DFT results

β-silicon nitride in P6₃/m, no. 176, C–H defect pair (C_N–Hᵢ), charge -1, spin 1/2, on the N site with 3 Si at a mean 1.74 Å, about Cs symmetry, nucleus: Si with 4 N at 1.73 to 1.84 Å, with the most spin, mean of 2 alike; hybrid DFT (HSE06) (remark: this charge is never the stable one; the isotropic part lacks core polarization); principal ²⁹Si hyperfine value (smallest in size): -29.9 MHz; principal ²⁹Si hyperfine value (middle in size): -30.0 MHz; principal ²⁹Si hyperfine value (largest in size): -91.7 MHz
4H-silicon carbide, F–F defect pair (F_C–Fᵢ), 4H polytype, charge +1, spin 1/2, on the quasi-cubic site of C, about C1 symmetry, nucleus: Si with 1 F at 1.76 Å and 3 C at 1.83 to 1.85 Å, 3.64 Å from the atom with the most spin; hybrid DFT (HSE06) (remark: probably depends on the cell's size; the isotropic part lacks core polarization); principal ²⁹Si hyperfine value (smallest in size): -12.3 MHz; principal ²⁹Si hyperfine value (middle in size): -12.7 MHz; principal ²⁹Si hyperfine value (largest in size): -49.7 MHz
silicon-I, interstitial Pt (Ptᵢ), charge +1, spin 1/2, about C2h symmetry, nucleus: Si with 4 Si at 2.32 to 2.37 Å, 3.91 Å from the atom with the most spin, mean of 4 alike; hybrid DFT (HSE06) (remark: probably depends on the cell's size; the isotropic part lacks core polarization); principal ²⁹Si hyperfine value (smallest in size): 1.05 MHz; principal ²⁹Si hyperfine value (middle in size): 1.52 MHz; principal ²⁹Si hyperfine value (largest in size): -7.39 MHz
alpha-quartz silica in P3₂21, no. 154, B on the Si site (B_Si), charge 0, spin 1/2, about C1 symmetry, nucleus: Si with 4 O at 1.61 to 1.62 Å, 3.54 Å from the atom with the most spin; hybrid DFT (HSE06) (remark: the isotropic part lacks core polarization); principal ²⁹Si hyperfine value (smallest in size): 0.85 MHz; principal ²⁹Si hyperfine value (middle in size): 2.04 MHz; principal ²⁹Si hyperfine value (largest in size): 2.17 MHz
sinoite (disilicon dinitride oxide), O–vacancy defect pair (O_N–V_Si), charge -2, spin 1/2, about C1 symmetry, nucleus: Si with 3 N at 1.64 to 1.77 Å and 1 O at 1.65 Å, 3.08 Å from the atom with the most spin; hybrid DFT (HSE06) (remark: the isotropic part lacks core polarization); principal ²⁹Si hyperfine value (smallest in size): 9.58 MHz; principal ²⁹Si hyperfine value (middle in size): 10.1 MHz; principal ²⁹Si hyperfine value (largest in size): 11.4 MHz
zincblende Si₀.₅Ge₀.₅ in F4̄3m, no. 216, Si self-interstitial (Siᵢ), an ordered alloy, charge -1, spin 1/2, about C1 symmetry, nucleus: Si with 4 Ge at 2.38 to 2.40 Å, 5.17 Å from the atom with the most spin, the higher in isotropic coupling's size of 2 such; hybrid DFT (HSE06) (remark: the state is in doubt; probably depends on the cell's size; the isotropic part lacks core polarization); principal ²⁹Si hyperfine value (smallest in size): -40.9 MHz; principal ²⁹Si hyperfine value (middle in size): -41.0 MHz; principal ²⁹Si hyperfine value (largest in size): -42.5 MHz